defect chalcopyrite HgGa2Se4 [I-4] by r²SCAN+rVV10 → cohesive energy 3.11 eV per atom
SmCsGeSe4 [P2_12_12_1, No. 19] by HSE → formation energy -1.33 eV per atom
Ca4GdO10B3 [Cm, No. 8] by BLYP (remark: in its own antiferromagnetic order) → net magnetic moment 0.00 μB per atom
scheelite-type WSrO4 by r²SCAN, corrected for spin-orbit coupling → calculated band gap 4.92 eV
rocksalt AgBr [Fm-3m, No. 225] by r²SCAN+rVV10 → TO phonon at Γ 91.7 cm⁻¹ [measured: zone-centre TO phonon = 80 cm⁻¹ (infrared reflectivity oscillator fit)]
CaC2-type LuC2 by GGA-PBE → volume 12.9 Å³ per atom
VKO3 [Pbcm, No. 57] by r²SCAN+D3 → static dielectric constant 11.0 [measured: static permittivity = 9.5 (single crystal, along c)]
lacunar spinel V4AlS8 [F-43m, No. 216] by revPBE → net magnetic moment 0.38 μB per atom